Relaxed structures from a DFT study of an O vacancy near the interface of Al2O3 on As-terminated GaAs(001)

They can include metastable forms and reference structures, such as a clean host or a free molecule. Learned potentials proposed many of the starting structures, and made any amorphous part.

A periodic cell (Al112As112Ga96H8O155), relaxed in HSE06:
483
Lattice="11.3358 11.3358 0 -11.3358 11.3358 0 -0.0883 -0.3394 31.3893" pbc="T T T"
As -1.702 3.477 0.034
As -1.703 14.808 0.021
As 1.12 6.526 0.251
As -3.795 7.331 0.304
As -7.717 14.871 0.257
As 3.625 14.873 0.267
As 1.113 17.855 0.256
As -3.801 18.668 0.303
As -10.47 11.75 0.38
As 0.861 11.748 0.379
H 0.049 5.472 0.495
As -1.012 10.029 0.548
H 0.043 16.801 0.503
As -1.011 21.369 0.55
As -6.474 10.161 0.736
As 4.858 10.159 0.734
As -4.772 11.934 0.909
As 6.563 11.931 0.91
Ga -2.755 5.295 1.388
Ga -2.758 16.629 1.38
Ga -0.17 2.541 1.628
Ga -0.172 13.879 1.622
Ga 2.707 5.288 1.687
Ga -5.961 14.026 1.739
Ga 5.379 14.023 1.747
Ga 2.708 16.625 1.693
Ga 0.043 8.072 1.795
Ga 0.04 19.41 1.796
Ga -5.438 8.184 1.874
Ga 5.894 8.184 1.876
Ga -8.58 11.028 1.876
Ga 2.756 11.027 1.875
Ga -2.761 10.95 2.069
Ga 8.574 10.949 2.071
As 4.235 6.748 3.047
As -4.264 15.318 2.988
As 7.073 15.319 2.994
As 4.237 18.087 3.048
As -1.491 6.688 3.112
As -1.494 18.022 3.108
As 1.326 3.866 3.152
As 1.442 9.491 3.24
As 1.324 15.202 3.152
As 1.442 20.826 3.24
As -7.21 12.513 3.273
As -1.4 12.509 3.287
As 4.123 12.511 3.275
As 9.935 12.507 3.291
As -4.189 9.546 3.446
As 7.145 9.545 3.446
Ga -5.684 16.67 4.498
Ga 5.651 16.67 4.501
Ga -0.064 5.304 4.564
Ga 2.869 8.082 4.62
Ga 0.002 10.979 4.627
Ga -2.931 13.917 4.574
Ga 8.406 13.917 4.577
Ga -0.065 16.64 4.563
Ga 2.87 19.418 4.621
Ga 0.002 22.313 4.628
Ga -2.781 8.051 4.715
Ga -5.73 11.048 4.655
Ga 5.604 11.047 4.657
Ga -8.622 13.885 4.685
Ga 2.711 13.885 4.687
Ga -2.782 19.385 4.713
As -1.482 3.932 6.032
As -4.303 6.69 6.046
As 1.396 6.692 6.004
As -7.118 9.571 6.038
As 4.217 9.569 6.039
As -4.286 12.462 6.028
As 7.049 12.462 6.03
As -7.108 15.293 5.998
As -1.484 15.268 6.03
As 4.227 15.293 6
As -4.303 18.024 6.045
As 1.395 18.028 6.003
As -1.396 9.555 6.057
As -9.962 12.397 6.08
As 1.372 12.396 6.081
As -1.398 20.889 6.056
Ga 0.019 8.132 7.45
Ga -2.857 10.999 7.432
Ga 8.479 10.998 7.433
Ga -5.713 13.867 7.44
Ga 5.622 13.867 7.442
Ga 0.018 19.468 7.449
Ga -0.069 2.487 7.455
Ga -2.88 5.311 7.487
Ga 2.812 5.325 7.465
Ga -5.69 8.163 7.452
Ga 5.646 8.161 7.452
Ga -8.528 10.983 7.483
Ga 2.807 10.981 7.485
Ga -0.071 13.823 7.455
Ga -2.881 16.646 7.486
Ga 2.81 16.662 7.465
As 1.38 3.893 8.866
As -1.436 6.745 8.861
As 4.222 6.758 8.881
As 1.397 9.546 8.888
As -4.269 9.581 8.863
As 7.067 9.579 8.864
As -7.1 12.428 8.865
As -1.462 12.404 8.887
As 4.236 12.426 8.866
As 9.877 12.403 8.886
As -4.297 15.237 8.896
As 1.377 15.229 8.865
As 7.04 15.237 8.896
As -1.437 18.08 8.86
As 4.221 18.096 8.879
As 1.397 20.884 8.885
Ga -0.041 5.312 10.286
Ga -2.851 8.155 10.288
Ga 2.81 8.154 10.326
Ga -5.67 11.024 10.289
Ga -0.041 10.954 10.29
Ga 5.666 11.021 10.289
Ga -8.529 13.823 10.298
Ga -2.881 13.819 10.315
Ga 2.804 13.822 10.296
Ga 8.458 13.818 10.312
Ga -0.044 16.648 10.286
Ga -5.692 16.685 10.3
Ga 5.644 16.688 10.297
Ga -2.851 19.488 10.289
Ga 2.807 19.492 10.323
Ga -0.039 22.291 10.29
As -1.497 3.943 11.714
As -4.25 6.738 11.728
As 1.385 6.704 11.718
As -7.102 9.613 11.69
As -1.471 9.561 11.735
As 4.237 9.61 11.693
As -9.945 12.37 11.682
As 1.388 12.369 11.679
As -7.106 15.272 11.704
As -1.499 15.28 11.716
As 4.229 15.274 11.698
As 1.383 18.042 11.715
As -4.249 18.071 11.731
As -1.47 20.897 11.734
As -4.254 12.399 11.759
As 7.086 12.397 11.755
Ga -0.087 2.447 13.021
Ga -0.09 13.782 13.019
Ga -0.078 8.084 13.115
Ga -5.654 8.222 13.075
Ga 5.687 8.219 13.079
Ga -8.501 11.01 13.149
Ga 2.831 11.007 13.145
Ga -5.649 13.9 13.116
Ga 5.689 13.9 13.105
Ga -0.079 19.42 13.114
Ga -2.891 5.324 13.245
Ga 2.804 5.309 13.166
Ga -2.847 10.975 13.225
Ga 8.491 10.974 13.224
Ga 2.803 16.645 13.159
Ga -2.891 16.66 13.251
As 1.362 3.768 14.442
As 1.362 15.105 14.432
As 4.297 6.807 14.498
As 1.374 9.498 14.464
As -7.079 12.524 14.505
As 4.258 12.524 14.486
As 4.294 18.144 14.492
As 1.376 20.834 14.463
As -4.308 9.54 14.625
As 7.035 9.538 14.628
As -1.385 12.419 14.558
As 9.95 12.422 14.556
As -1.434 6.723 14.668
As -4.296 15.216 14.7
As 7.037 15.219 14.69
As -1.433 18.063 14.672
Ga -0.11 5.035 15.911
Ga 2.833 8.177 15.904
Ga 0.104 10.963 15.932
Ga -5.676 11.129 15.931
Ga 5.659 11.134 15.914
Ga -0.108 16.37 15.904
Ga 2.829 19.506 15.903
Ga 0.105 22.3 15.925
Ga -8.543 13.832 16.006
Ga 2.795 13.828 15.987
Ga -5.842 16.649 16.031
Ga 5.487 16.646 16.023
Ga -2.806 8.215 16.122
Ga -2.79 13.762 16.109
Ga 8.534 13.762 16.101
Ga -2.799 19.555 16.137
As 1.934 6.065 17
As 1.932 17.398 16.994
As -1.806 10.155 17.142
As -7.655 10.2 17.157
As 3.687 10.205 17.151
As 9.542 10.171 17.156
As 3.687 4.362 17.44
As -9.471 11.93 17.411
As 1.88 11.94 17.394
As 3.684 15.694 17.43
As -1.202 3.586 17.514
As -4.282 6.672 17.511
As -1.184 14.919 17.514
As -4.269 17.999 17.524
As -4.287 12.35 17.586
As 7.037 12.354 17.562
H 5.942 13.436 17.75
H -5.384 13.429 17.784
H 1.477 6.332 18.418
H 1.472 17.666 18.408
Al -2.63 5.203 18.589
Al -2.616 16.523 18.6
Al -1.291 9.858 19.404
Al -1.31 21.167 19.42
Al -7.106 10.252 19.503
Al 4.239 10.26 19.5
O -1.6 6.111 19.697
Al -4.953 7.381 19.724
Al 6.387 7.385 19.732
O -1.596 17.429 19.715
O -0.476 8.352 20.012
O -6.284 8.717 20.009
O 5.06 8.722 20
O -0.448 19.66 19.963
O 8.398 10.12 20.13
O -6.031 11.608 20.105
O 5.311 11.62 20.092
O -3.144 4.328 20.151
O -2.909 10.12 20.157
O -8.771 10.295 20.185
O 2.601 10.306 20.218
O 0.115 10.694 20.218
O -3.122 15.63 20.159
O 2.222 18.813 20.25
O 2.202 7.51 20.255
Al -4.05 11.451 20.282
Al 7.269 11.458 20.285
O -8.607 13.321 20.274
O 2.727 13.327 20.271
Al 1.148 9.131 20.403
Al -9.858 11.899 20.412
Al 1.489 11.902 20.42
O -5.848 14.57 20.431
O 5.481 14.582 20.421
Al 1.177 20.401 20.403
O 0.056 21.98 20.419
O -6.218 6.25 20.462
O 5.108 6.258 20.456
O 0.26 1.955 20.609
O 0.355 4.628 20.625
O -3.043 12.899 20.631
O 8.259 12.929 20.565
Al -6.891 13.118 20.58
Al 4.444 13.127 20.568
O 0.362 15.953 20.641
Al -7.404 7.545 20.71
Al 3.921 7.561 20.693
O 0.266 13.286 20.672
O 2.836 4.685 20.813
Al 1.539 5.913 20.788
O -3.608 7.739 20.798
O 7.736 7.734 20.804
Al -4.073 14.372 20.82
Al 7.249 14.396 20.81
O 2.842 16.01 20.832
Al 1.548 17.233 20.811
Al 1.531 3.264 20.944
Al -1.451 4.751 20.922
Al -1.764 7.41 20.924
Al -1.44 16.067 20.94
Al -1.752 18.741 20.929
Al 1.536 14.592 20.971
Al 4.589 4.691 21.13
Al 4.593 16.024 21.141
Al -1.35 1.655 21.287
Al -1.314 12.934 21.371
Al -3.479 9.224 21.864
Al 7.868 9.233 21.861
O -1.642 3.261 22.067
O -4.122 10.907 22.131
O 7.205 10.915 22.12
O -1.624 14.572 22.102
O -1.613 6.042 22.176
O -1.77 8.851 22.226
O 1.028 9.083 22.187
O -1.604 17.37 22.186
O -1.736 20.228 22.153
O 1.054 20.382 22.176
O -9.561 11.954 22.284
O 1.801 11.965 22.3
O 4.42 13.036 22.337
O -7.574 7.721 22.444
O 3.757 7.734 22.428
O -6.934 13.027 22.351
Al -0.411 21.452 22.385
O 1.312 6.373 22.506
O 10.145 11.735 22.499
O 1.323 17.701 22.525
O -1.071 11.65 22.606
O -4.33 14.249 22.595
O 7.012 14.239 22.586
Al -0.456 9.97 22.684
O 1.473 3.441 22.889
O 1.473 14.782 22.915
O -6.494 15.85 22.85
O 4.85 15.854 22.857
Al 2.065 7.916 22.998
O -7.2 10.241 22.97
O 4.138 10.25 22.998
Al -7.934 11.725 23.024
Al 3.425 11.743 23.026
Al 2.07 19.247 23.02
O -4.664 8.526 23.178
O 6.671 8.526 23.174
Al -6.404 8.808 23.279
Al 4.93 8.811 23.272
Al -2.769 3.053 23.412
Al -5.898 13.964 23.434
Al 5.453 13.951 23.439
Al -2.781 14.412 23.42
Al 1.34 1.795 23.566
Al 1.362 13.134 23.583
Al 1.3 5.06 23.694
Al 1.306 16.397 23.72
Al -3.822 11.553 23.752
Al 7.507 11.555 23.751
Al -1.814 5.919 23.899
Al -1.804 17.27 23.911
O -2.691 12.882 24.204
O 8.634 12.877 24.228
O -0.135 21.662 24.189
O -2.855 4.496 24.367
O -5.31 12.272 24.369
O 6.007 12.26 24.369
O -2.856 15.849 24.377
O -2.613 7.363 24.471
Al 10.045 11.741 24.527
O -8.599 12.47 24.495
O 2.781 12.514 24.495
O -2.584 18.727 24.461
O -0.036 1.794 24.609
Al 4.591 5.056 24.585
O -0.248 5.356 24.642
O 2.753 5.604 24.573
O 2.027 8.492 24.64
O -2.619 10.422 24.56
O 8.656 10.414 24.561
Al -1.303 11.787 24.605
Al 4.603 16.386 24.591
O 2.764 16.938 24.592
O 0 13.099 24.654
O -0.241 16.707 24.662
O 2.056 19.815 24.675
Al -4.602 7.659 24.822
Al 6.717 7.679 24.826
O -6.413 8.24 24.946
O 4.907 8.255 24.942
O -6.377 14.66 24.948
O -5.06 5.931 25.025
O 4.985 14.66 24.95
O -5.064 17.28 25.018
Al 0.674 9.609 25.215
Al -2.218 8.864 25.333
Al -2.222 20.223 25.334
Al 0.777 20.853 25.396
Al -3.843 4.888 25.832
Al -7.857 9.009 25.807
Al 3.42 9.025 25.773
Al -3.85 16.246 25.838
O -7.086 10.601 25.953
O 4.213 10.601 25.995
Al -5.727 11.708 25.998
Al 5.594 11.692 26.001
Al -8.479 11.88 26.179
Al 2.839 11.889 26.165
O -3.767 8.531 26.255
O 7.57 8.52 26.262
O -0.618 8.777 26.252
O 1.835 10.39 26.26
O -0.608 20.087 26.289
Al -0.016 1.979 26.386
Al 2.722 6.045 26.358
O -9.417 10.34 26.385
Al 0.002 13.323 26.448
Al 2.738 17.368 26.379
O 4.134 5.043 26.468
Al -0.516 5.109 26.477
O -1.051 11.866 26.509
O 10.306 11.851 26.506
O 4.145 16.361 26.483
Al -0.516 16.468 26.496
O -2.347 5.605 26.602
O -2.353 16.96 26.606
Al -6.608 14.731 26.722
Al 4.744 14.718 26.721
O 1.707 1.862 26.817
O -6.878 12.857 26.83
O 4.468 12.863 26.839
O 1.734 13.227 26.822
O 1.132 5.612 26.945
O 3.143 7.698 26.943
O -4.347 11.403 26.923
O 6.972 11.384 26.927
O -0.713 3.459 26.966
O -0.721 14.812 26.965
O -4.789 15.185 26.96
O 6.557 15.174 26.966
O 1.142 16.953 26.959
O 3.17 19.018 26.964
Al -3.608 8.408 27.979
Al 7.716 8.406 27.986
Al -0.2 8.704 28.055
Al -0.218 20.026 28.104
Al -1.002 11.649 28.281
Al 10.333 11.654 28.274
Al -2.501 5.648 28.378
O -7.564 14.495 28.41
O 3.75 14.489 28.428
Al -2.507 16.992 28.382
O -3.901 6.745 28.486
O -3.913 18.079 28.489
Al 1.724 2.357 28.559
O -1.911 8.62 28.591
O 0.209 10.351 28.645
Al -4.391 11.47 28.639
Al 6.942 11.464 28.64
Al 1.782 13.723 28.561
O -0.784 16.853 28.638
O -1.926 19.942 28.615
O -0.123 1.771 28.729
O -0.783 5.505 28.65
O 1.036 7.626 28.659
Al 2.952 7.718 28.735
Al -6.884 12.738 28.733
Al 4.455 12.73 28.736
O -0.114 13.112 28.676
Al -4.532 14.917 28.73
Al 6.812 14.911 28.735
O 1.042 18.962 28.677
O 0.198 21.68 28.662
Al 2.962 19.051 28.754
O -2.86 4.027 28.885
Al 1.048 5.745 28.874
O -2.866 15.369 28.88
Al 1.052 17.083 28.891
O -6.19 11.1 28.99
O 5.146 11.098 29.002
O -5.098 13.27 28.98
O 6.236 13.27 28.986
Al -0.774 14.877 29.044
Al -0.775 3.541 29.061
O 1.078 3.899 29.129
O 2.908 5.909 29.051
O -2.527 11.355 29.112
O 8.804 11.352 29.106
O -8.666 12.232 29.063
O 2.673 12.23 29.068
O 1.073 15.238 29.133
O 2.915 17.242 29.068
O -4.211 9.54 29.207
O 7.116 9.539 29.216
O -6.493 7.801 29.286
O 4.833 7.8 29.278
O -8.395 9.435 29.373
O 2.934 9.437 29.36
O -5.679 16.207 29.394
O 5.664 16.206 29.392
Al 3.898 4.5 29.615
Al -9.583 10.755 29.554
Al 1.751 10.759 29.557
Al 3.909 15.836 29.629
Al -5.225 6.582 29.731
Al 6.099 6.583 29.732
Al 4.743 9.55 29.731
Al -6.585 9.554 29.735
Al -2.525 9.727 29.942
Al 8.8 9.732 29.952
H -4.48 11.763 30.843
H 6.852 11.77 30.845
